First-principles data

- rhombohedral Ba2SrCu3As3 (R32), R32 atomic arrangement with 42% mixed pairs: DFT-HSE06 (remark: doubtful: it includes the strain energy of another functional's geometry) energy relative to the R32 ordering with 67% unlike pairs -3.647 meV/atom